crystal & space group & method & remark & incompressibility [GPa] \\
\hline
HfZrS3Se & C2/m & rVV10 & - & 38 \\
V3WRh8 & C2/m & PBEsol & doubtful: it relaxed to a cell whose proportions differ from the given one's by over 8% & 269 \\
ScTiNi & Pnma & PET-OMat-S (machine-learned potential) & - & 100 \\
B2 ScAl & Pm-3m & SevenNet-0 (machine-learned potential) & - & 87 \\
HgCd2SSe2 & P1 & Stillinger-Weber (force field) & - & 56 \\
Au3Zn & R-3m & PBEsol & - & 155 \\
AgInTeSe & I2_12_12_1 & PBEsol & - & 48 \\
In3AsS2 & Immm & PBEsol & - & 69 \\
BaAl4O7 & P6_3/m & MACE-MPA-0 (machine-learned potential) & - & 148 \\
Sr2Ni4Mg3Zn3 & Cmmm & PBEsol & - & 69 \\
LaAc & P4/mmm & r2SCAN & - & 23 \\
Sc3AgAl3Ge2 & P-62m & PET-OMat-S (machine-learned potential) & - & 89 \\
Sc4STe5 & C2/m & PET-OMAD-S (machine-learned potential) & - & 41 \\
CaAg4Zn2 & I4/mmm & PET-OMat-S (machine-learned potential) & - & 70 \\
AlGa3PAs2Sb & P1 & GFN1-xTB (tight binding) & - & 62 \\
ZrPd4Al3 & R-3m & PBEsol & - & 150 \\